Computed values

| Formula | Theory | Remark | Result |
|---|---|---|---|
| (-101) twin grain boundary of β-Ga2O3 | PBEsol | not checked against measurements | grain-boundary energy, γGB 1.040 J m⁻² |
| [1-10]-axis Σ59(553) STGB in face-centred cubic copper | PBEsol | the same calculation in r2SCAN missed its lab check | grain-boundary energy, γGB 0.919 J m⁻² |
| (31-42) twin in TaN (WC prototype) | PBEsol | not checked against measurements; a lower structure may exist | grain-boundary energy, γGB 3.235 J m⁻² |
| fcc Al Σ17 [1-10](334) symmetric tilt GB | RPBE | the same calculation in r2SCAN missed its lab check | grain-boundary energy, γGB 0.384 J m⁻² |
| Σ35 (513)[11-2] symmetric tilt grain boundary in fcc Rh | PBEsol | the same calculation in r2SCAN missed its lab check | grain-boundary energy, γGB 1.496 J m⁻² |
| Σ25[11-2](534) STGB in BCC Ta | PBEsol | the same calculation in r2SCAN missed its lab check | grain-boundary energy, γGB 1.296 J m⁻² |
| Σ17[001](410) symmetric tilt GB in BCC W | RPBE | the same calculation in r2SCAN missed its lab check | grain-boundary energy, γGB 2.430 J m⁻² |
| Σ25[11-2](534) STGB in BCC Mo | PBEsol | the same calculation in r2SCAN missed its lab check | grain-boundary energy, γGB 1.875 J m⁻² |
| the Σ13 (510)[001] symmetric tilt grain boundary in CsCl-type IrAl | r2SCAN | not checked against measurements | grain-boundary energy γGB 1.287 J m⁻²; interfacial excess volume per unit area 0.44 angstrom |
| fcc iridium grain boundary (Σ5, symmetric tilt, (310) plane, [001] axis) | r2SCAN | this method missed its lab check | grain-boundary energy γGB 1.66 J m⁻²; interfacial excess volume per unit area 0.41 angstrom |
| asymmetrical [110] tilt boundary (-2 2 7)∥(-5 5 3) (45.0° misorientation) in NiAl with the CsCl structure | PBEsol | not checked against measurements | grain-boundary energy γGB 1.06 J m⁻² |
| Σ13 (320)[001] symmetric tilt grain boundary in rock-salt HfN | PBEsol | not checked against measurements | grain-boundary energy, γGB 2.136 J m⁻² |
| Σ5 (310)[001] symmetric tilt grain boundary in CsCl-type RuAl | PBEsol | not checked against measurements | grain-boundary energy, γGB 1.480 J m⁻² |
| asymmetric 48.9° grain boundary (1 -4 0)/(-10 -2 7) (Σ51) in fluorite AuAl2 | RPBE | not checked against measurements | grain-boundary energy γGB 0.87 J m⁻² |
| (30-32) twin in MoP (WC prototype) | PBEsol | not checked against measurements | grain-boundary energy, γGB 1.715 J m⁻² |
| (1 1 10)[1-10] symmetric tilt grain boundary in WSi2 with the C11b structure | PBEsol | not checked against measurements | grain-boundary energy, γGB 2.332 J m⁻² |
| the (212) twin boundary in monoclinic HfO2 | PBEsol | not checked against measurements | grain-boundary energy, γGB 1.492 J m⁻² |
| the Σ67 (337)[1-10] symmetric tilt grain boundary in rock-salt ZrN | PBEsol | not checked against measurements; a lower structure may exist; may depend on the cell's size | grain-boundary energy, γGB 2.616 J m⁻² |